DFT results

formula; system; method; remark; ΔE_rxn (species adsorbed separately) [eV]
the reaction RuO2* → RuO* + O* on Ru(0001) precovered with 3.9 O per nm²; 1.02 nm² cell; optB88-vdW//rev-vdW-DF2; "this method puts whole depositions too far uphill; the layer rearranges into a higher form than its reference, and a lower one may exist"; 0.23
surface reaction MoOCl4* + Si* ⟶ MoOCl3* + SiCl* on the Mo(110) slab; -; rev-vdW-DF2; this method puts whole depositions too far uphill; -0.20